Calculated properties

Crystal  Space group  System  Method  Remark  γ_surf [J/m^2]
Mg2GaPN4  Pc, No. 7  (110) facet  r2SCAN  may be polar  1.74
Ca7Sc16VSe32  C2/m, No. 12  (22-1) facet  r2SCAN  may be polar  0.53
scheelite ThGeO4  -  (001) facet  r2SCAN  -  1.08
Mo3CoB3  Cmcm, No. 63  (010) facet, spin polarisation off  r2SCAN  -  3.37
BaAl5  P6/mmm, No. 191  (10-11) facet  PBEsol  -  0.93
Cu3VSe2S2  Cmm2, No. 35  (021) facet  r2SCAN  may be polar  0.65
chalcopyrite BeSnAs2  I-42d, No. 122  (211) facet  r2SCAN+rVV10  -  1.02
Mg3MoO6  R-3, No. 148  (12-32) facet  r2SCAN+U  perhaps lowered by a distortion  1.05
Na2ZnGeO4  Pc, No. 7  (011) facet  r2SCAN+rVV10  may be polar  0.90
MnAl12  Im-3  (100) surface  r2SCAN  -  1.21
HfZn2Al  P4/mmm, No. 123  (113) facet  PBEsol  -  2.02
HfTiInN  P-3m1, No. 164  (01-11) facet  r2SCAN  -  1.60
Cd2Zn2TeSe3  C2, No. 5  (30-1) facet  r2SCAN  -  0.35
Ag2MgGeTe4  I-42m, No. 121  (001) facet  r2SCAN+rVV10  may be polar  0.80
La2SbH3  P-3m1, No. 164  (0001) facet  r2SCAN  -  0.73
Sr8LaZr7O24  P-1, No. 2  (20-1) facet  r2SCAN  -  1.11
TaNi2Ru  Cmcm, No. 63  (001) facet  r2SCAN  -  2.57
Rh5Ge3  Pbam, No. 55  (110) facet  r2SCAN  -  1.68
CsCl-type OsAl  -  (221) facet  r2SCAN  -  2.75
Zn16Se15Br  Cm, No. 8  (010) facet  r2SCAN  -  0.17
Sc2CoAgSn2  Pmc21  (102) surface  r2SCAN+rVV10  -  1.35
ScNiRu  Imma, No. 74  (103) facet, spin polarisation off  r2SCAN  -  2.22
HfNiAu  I4mm, No. 107  (112) facet, spin polarisation off  r2SCAN  -  1.91
Ba2CuS3  Pnma, No. 62  (001) facet  r2SCAN  -  0.52
AuGeTe  P-3m1, No. 164  (01-12) facet  r2SCAN+D4  perhaps lowered by a distortion  0.07
WCr2  I4/mmm  (105) surface  r2SCAN  -  3.19
Zr2Ti3Ge4  P21/c, No. 14  (20-1) facet  r2SCAN  -  1.99
InAl2N3  Cmc21  (010) surface  r2SCAN  -  1.92
Mg2Co3Si  P63/mmc, No. 194  (10-13) facet  r2SCAN  -  1.87
Rb3BP2  C2/c, No. 15  (22-1) facet  r2SCAN+rVV10  -  0.32
CaAs2O6  P-31m, No. 162  (2-1-12) facet  r2SCAN  -  0.98
W3Cr  Fm-3m, No. 225  (331) facet  r2SCAN  -  3.56